Computed values

Crystal  Functional  Result
film of P63/mmc Ti3Al(0001) on P-3m1 CaO2H2(0001)  r2SCAN+rVV10  minimum interfacial distance 2.06 Å; dipole potential step across the interface 3.20 eV
P42/nmc Nb4O5(100) on F-43m ZnS(110)  r2SCAN+rVV10  minimum interfacial distance 1.90 Å; dipole potential step across the interface -0.495 eV
film of Pmmn Cu3Al(100) on F-43m BP(110)  r2SCAN+rVV10  minimum interfacial distance 2.10 Å; dipole potential step across the interface -0.492 eV
film of P63mc GaN(0001)A on P-3m1 MgO2H2(0001), fit 2  r2SCAN+rVV10  minimum interfacial distance 1.98 Å
film of Fm-3m Au(111) on Cmc21 Ge2ON2(100)  r2SCAN+rVV10  minimum interfacial distance 2.21 Å; dipole potential step across the interface -3.25 eV
P42/mnm MgF2(110) on Fd-3m C(110), fit 3  r2SCAN+rVV10  minimum interfacial distance 2.68 Å
film of I4/mmm Gd2BiO2(101) on P63mc AlN(11-20)  r2SCAN+rVV10  minimum interfacial distance 1.76 Å; dipole potential step across the interface -1.79 eV
film of Fm-3m Co2MnSi(110) on Fm-3m NaCl(110)  r2SCAN+rVV10  minimum interfacial distance 2.53 Å; dipole potential step across the interface 1.60 eV